Calculations on B2 VRu [Pm-3m] with GW (G0W0@PBE) yield a density of states N(E) averaged over approximately EF ± 0.2 eV of 1.646 states/eV per atom and an avg. Fermi velocity vF of 2.683 10⁵ m/s.

Calculations on Y2InN [P63/mmc] with LAK yield a density of states N(E) averaged over approximately EF ± 0.2 eV of 0.518 states/eV per atom.

Calculations on ScPtGa [P-62m] with HSE06 hybrid DFT yield a density of states N(E) averaged over approximately EF ± 0.2 eV of 0.507 states/eV per atom.

Calculations on MnPd5 [Cmmm] with optB86b-vdW+SOC yield a density of states N(E) averaged over approximately EF ± 0.2 eV of 1.141 states/eV per atom, a maximum site-projected spin moment of 3.873 μ_B and a maximum absolute local orbital moment of 0.012 μ_B.

Calculations on AuSnSb2 [Cmmm] (at 0.5 GPa) with TM (remark: doubtful) yield a density of states N(E) averaged over approximately EF ± 0.2 eV of 0.441 states/eV per atom.

With GGA-PBEsol, we obtain for Sc2HfRu2 [P-3m1] a density of states N(E) averaged over approximately EF ± 0.2 eV of 0.631 states/eV per atom, a polycrystalline shear modulus in the Voigt-Reuss-Hill approximation of 39.12 GPa, a Hill Young's modulus EH of 106.3 GPa, a second-order elastic constant C11 of 190.8 GPa, a second-order elastic constant C12 of 99.22 GPa and a second-order elastic constant C13 of 102.9 GPa.

With GGA-PBEsol, we obtain for Mg2PdGa3 [Pmm2] (remark: doubtful) a density of states N(E) averaged over approximately EF ± 0.2 eV of 0.281 states/eV per atom.

With GGA-PBEsol, we obtain for AgAuSn2 [P4/mmm] a density of states N(E) averaged over approximately EF ± 0.2 eV of 0.445 states/eV per atom, a polycrystalline shear modulus in the Voigt-Reuss-Hill approximation of 4.64 GPa, a Hill Young's modulus EH of 13.65 GPa, a second-order elastic constant C11 of 82.85 GPa, a second-order elastic constant C12 of 79.28 GPa and a second-order elastic constant C13 of 80.74 GPa.

With r2SCAN meta-GGA, we obtain for NbMoAs2 [Imm2] a density of states N(E) averaged over approximately EF ± 0.2 eV of 0.386 states/eV per atom, an avg. Fermi velocity vF of 4.559 10⁵ m/s, a directionally averaged bare plasma frequency of 3.669 eV and a directionally averaged resistivity–mean free path product of 18.20 10⁻¹⁶ Ω m².

With r2SCAN meta-GGA, we obtain for Ni2AuIn [P4/mmm] (remark: doubtful) a density of states N(E) averaged over approximately EF ± 0.2 eV of 0.328 states/eV per atom and an avg. Fermi velocity vF of 3.487 10⁵ m/s.

With vdW-DF3-opt2, we obtain for Sc3Te2Se [P-3m1] a density of states N(E) averaged over approximately EF ± 0.2 eV of 0.765 states/eV per atom.

Calculations on Y2NiZn [P4/mmm] with GGA-PBEsol yield a density of states N(E) averaged over approximately EF ± 0.2 eV of 0.606 states/eV per atom, an avg. Fermi velocity vF of 4.645 10⁵ m/s, a polycrystalline shear modulus in the Voigt-Reuss-Hill approximation of 36.06 GPa, a Hill Young's modulus EH of 93.90 GPa, a second-order elastic constant C11 of 130.8 GPa and a second-order elastic constant C12 of 55.66 GPa.

With LAK, we obtain for Ta3In [Cmmm] a density of states N(E) averaged over approximately EF ± 0.2 eV of 0.794 states/eV per atom and an avg. Fermi velocity vF of 3.996 10⁵ m/s.

With N12, we obtain for SrCr2C2 [I4/mmm] a density of states N(E) averaged over approximately EF ± 0.2 eV of 0.889 states/eV per atom and a maximum site-projected spin moment of 0.000 μ_B.

Calculations on orthorhombic palladium monosilicide (-3% biaxial strain in the (001) plane, other dimensions held) with optB88-vdW yield a density of states N(E) averaged over approximately EF ± 0.2 eV of 0.274 states/eV per atom, a strain energy of 27.78 meV atom⁻¹ and a mean in-plane stress (negative in compression) of -10.48 GPa.

Calculations on NbAgCu4 [F-43m] with DFT-LDA yield a density of states N(E) averaged over approximately EF ± 0.2 eV of 0.443 states/eV per atom.

Calculations on Hf3S2SeTe3 [R3] (-2% biaxial strain in the (0001) plane) with optB88-vdW yield a density of states N(E) averaged over approximately EF ± 0.2 eV of 0.229 states/eV per atom.

With HSE06 hybrid DFT, we obtain for Sc2PSe [P4/mmm] a density of states N(E) averaged over approximately EF ± 0.2 eV of 0.258 states/eV per atom and an avg. Fermi velocity vF of 8.962 10⁵ m/s.

With r²SCAN+rVV10, we obtain for Fe2Pd3Cu [P4/mmm] (on the lattice of Fe2Pd3Au) a density of states N(E) averaged over approximately EF ± 0.2 eV of 0.663 states/eV per atom, a spin polarization near the Fermi level of -58.29 % and a maximum site-projected spin moment of 3.359 μ_B.

Calculations on AuBO2 [I-42d] with PBEsol+D3(BJ) yield a density of states N(E) averaged over approximately EF ± 0.2 eV of 0.428 states/eV per atom.

With rVV10, we obtain for VTaCSe2 [P3m1] (+1.5% biaxial strain in the (11-20) plane) a density of states N(E) averaged over approximately EF ± 0.2 eV of 0.255 states/eV per atom, a strain energy of 3.671 meV atom⁻¹ and a mean in-plane stress (negative in compression) of 2.245 GPa.

With r2SCAN meta-GGA, we obtain for VWCu2 [Cmmm] (on the lattice of VWIr2) a density of states N(E) averaged over approximately EF ± 0.2 eV of 1.025 states/eV per atom, an avg. Fermi velocity vF of 2.786 10⁵ m/s, a directionally averaged bare plasma frequency of 4.775 eV and a directionally averaged resistivity–mean free path product of 8.267 10⁻¹⁶ Ω m².

Calculations on WNi3Zn2 [P4/mmm] with r2SCAN meta-GGA yield a density of states N(E) averaged over approximately EF ± 0.2 eV of 0.514 states/eV per atom.

With optB88-vdW, we obtain for SrCaIr4Ge4 [Cmmm] a density of states N(E) averaged over approximately EF ± 0.2 eV of 0.279 states/eV per atom.